DFT results

MoReS₂Se₂ (P6̄m2, hexagonal), +3.6% (0001) biaxial strain
functional: PBE+D3(BJ)
mean density of states in a window of roughly ±0.2 eV centred on EF: 0.622 states/eV per atom
energy relative to the unstrained structure: 22.00 meV per atom
avg. in-plane stress (+ = tension): 4.800 GPa

Li₂ZrMoO₆ (R3, rhombohedral)
functional: GW (G₀W₀@PBE)
theoretical min. direct gap: 4.939 eV

AlGa₃P₄ (P4̄3m, cubic), fixed AlIn₃P₄ cell
functional: DFT (PBEsol)
theoretical min. direct gap: 0.743 eV

NaLi₂F₃ (P2/m, monoclinic)
functional: DFT (PBE)
remark: doubtful
hole effective mass (harmonic mean over directions): 2.623 mₑ

TeSe (C2, monoclinic), C2 ordering, 100% unlike pairs
functional: PET-MAD-S 1.6 (machine-learned potential)
ΔHf: -0.02 eV/atom

GeSi₃O₈ (C2/m, monoclinic), uniaxial [001] strain of +2%, laterally clamped
functional: SevenNet-l3i5 (machine-learned potential)
energy relative to the unstrained structure: 3.809 meV per atom
σ (uniaxial, tension positive): 7.139 GPa

NaNbO₂S (P4/mmm, tetragonal), at a pressure of 15 GPa
functional: DFT (PBEsol)
volume: 13.9 Å³/atom

rutile niobium dioxide
functional: DFT (PBEsol)
crystallographic density Dx: 5.934 g/cc
mean nearest-neighbour distance: 2.010 Å
unit-cell parameter a: 4.925 Å
c lattice constant: 2.882 Å
average distance from the Nb site to its 6 nearest neighbors: 2.043 Å
measured: density 5.9 g/cm³ (rutile type), a = 4.84, c = 2.99 Å (rutile type, powder)

KMn₂As₂ (I4/mmm, tetragonal)
functional: MACE-MPA-0 (machine-learned potential)
remark: not the ground state
volume: 21.3 Å³/atom

BaSb₂ (P2₁/m, monoclinic)
functional: DFT (r2SCAN)
theoretical band-gap energy: 0.00 eV

B2 CoAl (Pm-3m)
functional: DFT (PBEsol)
mean density of states in a window of roughly ±0.2 eV centred on EF: 0.407 states/eV per atom
Hill shear modulus: 117.8 GPa
Young's modulus (Voigt–Reuss–Hill average): 294.2 GPa
c11: 301.5 GPa
c12: 142.2 GPa
c44: 153.1 GPa
measured: Young's modulus 294 GPa (B2)

PdMnSi (P6̄2m, hexagonal), fixed NbMnSi cell
functional: r²SCAN+rVV10
mean density of states in a window of roughly ±0.2 eV centred on EF: 0.485 states/eV per atom
spin polarization near the Fermi level: -66.21 %
maximum spin magnetic moment on a single atom: 3.109 Bohr magnetons

CdZnSSe (P3m1, trigonal), under uniaxial strain of -3.6% in the [0001] direction
functional: Stillinger-Weber (force field)
energy relative to the unstrained structure: 10.08 meV per atom
σ (uniaxial, tension positive): -3.763 GPa

Ag₃Zn₃Sn₂ (Pmm2, orthorhombic)
functional: DFT (PBE)
ΔHf: 0.05 eV/atom

LiFe₂IO₆ (P3̄1m, trigonal)
functional: DFT (r2SCAN)
total magnetic moment per atom: 0.00 μ_B/atom

InBN2 (R3m)
functional: TPSS
hole effective mass (harmonic mean over directions): 0.269 mₑ

FeNiB₂ (Amm2, orthorhombic), +2.25% [001]/[010] shear strain
functional: DFT (PBEsol)
mean density of states in a window of roughly ±0.2 eV centred on EF: 0.457 states/eV per atom
mean Fermi speed: 3.002 10⁵ m/s
spin polarization near the Fermi level: 5.84 %
maximum spin magnetic moment on a single atom: 0.942 Bohr magnetons
energy relative to the unstrained structure: 2.037 meV per atom
shear component of the stress tensor: 3.729 GPa

Ba₂SrPbO (P4/mmm, tetragonal), +3.6% (001) biaxial strain
functional: LAK
volume: 34.8 Å³/atom

NaMgSb (P4/nmm)
functional: RPBE
remark: doubtful: it includes the strain energy of another functional's geometry
ΔHf: -0.51 eV/atom

Li₂MgSi₂O₆ (R3̄, rhombohedral), at a pressure of 12 GPa
functional: GLLB-SC
electron effective mass: 0.55 mₑ

Fe₂SeTe (P6̄m2, hexagonal), under uniaxial strain of +1.5% in the [11̄00] direction
functional: SevenNet-l3i5 (machine-learned potential)
volume: 17.0 Å³/atom

RhPd₂Ni (Pmm2, orthorhombic)
functional: PET-OMat-S (machine-learned potential)
bulk modulus: 176 GPa

Ga4P2AsSb (Amm2)
functional: DFT (r2SCAN)
volume: 22.9 Å³/atom

CdGe2I6 (P-3m1), +2.25% shear strain between [11-20] and [1-100]
functional: DFT (LDA)
electron effective mass: 0.54 mₑ

Si₂GeSn (P3m1, trigonal), at a pressure of 2 GPa
functional: GFN1-xTB (tight binding)
volume: 24.3 Å³/atom

WZrS₄ (C2, monoclinic)
functional: HSEsol
remark: doubtful: it includes the strain energy of another functional's geometry
energy per atom referenced to the I4̄ atomic arrangement: -84.29 meV per atom

W₂Re₂S₃Se₅ (P3m1, trigonal)
functional: DFT (LDA)
remark: doubtful: it includes the strain energy of another functional's geometry
ΔHf: -0.50 eV/atom

SrSnO3 (Imma), +1.5% biaxial strain in the (001) plane, other dimensions held
functional: PBE+D3(BJ)
theoretical band-gap energy: 1.25 eV
measured: unstrained SrSnO3 (perovskite, Pnma): optical gap 4.06 eV

antimony(III) telluride (Sb₂Te₃), isolated sheet, both in-plane lattice constants changed by -3%
functional: DFT (PBE)
energy relative to the unstrained structure: 14.85 meV per atom
mean in-plane stress (σxx + σyy)/2 (negative in compression): -2.592 N/m

Y₂TaNbO₈ (P2, monoclinic), under uniaxial strain of -3% in the [010] direction
functional: DFT (PBE)
theoretical min. direct gap: 3.786 eV

hcp copper (P6₃/mmc, hexagonal), +1.5% (101̄0) biaxial strain
functional: GFN1-xTB (tight binding)
energy relative to the unstrained structure: 1.932 meV per atom
avg. in-plane stress (+ = tension): 1.283 GPa

BiNbSe₄, isolated sheet, +0.75% in-plane uniaxial strain perpendicular to the shortest lattice vector
functional: DFT (PBEsol)
theoretical band-gap energy: 0.00 eV